As dangling bond (backed by three Ga) with added H near the interface of HfO2 on GaAs(110), depth 0.9 Å in GaAs from interface 1, upper GaAs(110)/HfO2 interface | HISS (remark: one site in one model; shallow levels aren't counted; a lower structure may be missing) | charge state stable throughout the band gap of GaAs: 0.00 e
gaseous CuCl(C2Me2), name: (2-butyne)chlorocopper | B2GP-PLYP-D3(BJ)//ωB97X-D3(BJ) (remark: not checked against measurements; the double hybrid and the other functionals disagree) | VIE: 9.95 eV | IE_ad: 9.86 eV
tetragonal (P42/nmc) Hf0.5Zr0.5O2 with Ca on 6.25% of the cation sites and compensating vacancies on 3.12% of the O sites, clamped to the polar phase's (111) plane at +2% biaxial strain, in its own lowest orientation, one quasi-random Hf15Zr15Ca2O62 cell | r2SCAN+rVV10 (remark: this method missed its lab check; the tetragonal cell is distorted, and is tetragonal only on average) | one third of the trace of the static dielectric tensor at fixed strain: 32.0 | static ε^S_33 in the film frame, fourfold axis at ~55° to the film normal: 23.9 | minimum principal value of the static relative permittivity tensor at fixed strain: 23.0 | intermediate principal static dielectric constant (strain-clamped): 28.5 | ε_max^S (static, largest principal value): 44.6
Ru(0001) with one hcp-bound O atom per four top-layer Ru atoms (2×2 periodicity), C atom (in C9H9O3Ru; bonded to O and Ru, and to 3 Ru of the surface; one of 2 alike) of the adsorbed product of the step Ru(dmbd)(CO)3 → C9H9O3Ru* + H* (Ru(dmbd)(CO)3 dissociates at a C-H bond of one of the diene's methyls; dmbd = 2,3-dimethylbutadiene), 0.99 nm⁻² coverage | r2SCAN+rVV10 (remark: the product may have lower forms) | d_C-O: 1.25 angstrom | d_C-Ru: 2.02 angstrom | smallest r(C–Ru) to a substrate atom: 2.08 angstrom | max. C-Ru bond length (adsorbate-substrate): 2.22 angstrom | vertical offset Δz from the highest non-H atom of the pre-adsorption surface: 0.4 angstrom
ZnEt2 adsorbed on Ge(100)-(2×1), with one H on each dimer atom, undissociated, 0.78 molecules/nm² | r2SCAN+rVV10 (remark: at best metastable, as a reacted form is lower in r2SCAN+rVV10) | smallest interatomic distance between non-bonded adsorbate Zn and surface H atoms: 2.39 angstrom
gaseous Al(OSiH2OSiH2CH3)(CH3CH(CH3)O)(CH3) | ωB97X-D3(BJ) | net dipole moment: 1.72 D
dried a-SiO2 substrate with strained Si exposed at the surface and free OH at 1.4 groups/nm², reaction SiHCl3 → SiHCl2* + Cl* (opening one of the surface's Si-O bonds), 1.45 nm² periodic slab, gas held at 10 Pa | transition-state theory on ωB97M-V//r2SCAN+rVV10 (remark: r2SCAN+rVV10 missed its lab check on sticking probabilities; one patch of a glass that a learned potential made; the product can fall back, so it assumes a further step that takes 1 s; the slab has a lower form) | log10(net TOF / s⁻¹) at 150 °C, without competing reactions: 1.5 | log10(net TOF / s⁻¹) at 250 °C, without competing reactions: 0.1 | log10(net TOF / s⁻¹) at 350 °C, without competing reactions: -1.9 | log10(net TOF / s⁻¹) at 450 °C, without competing reactions: -3.4
adsorbed AlCl3 on hydroxylated hexagonal-phase La2O3(0001) with a hydroxyl density of 10.0 OH nm⁻², undissociated, 0.83 molecules/nm² | ωB97M-V//r2SCAN+rVV10 (remark: not checked against measurements; partly dissociated, with a bond stretched by over 18%; one of several forms of this termination; counts from the monomer, though the vapour can be largely dimers; the surface is metastable, as it has a lower form; a bond of the surface opens) | adsorption energy, defined as E(adsorbate/surface) − E(surface) − E(free adsorbate): -4.16 eV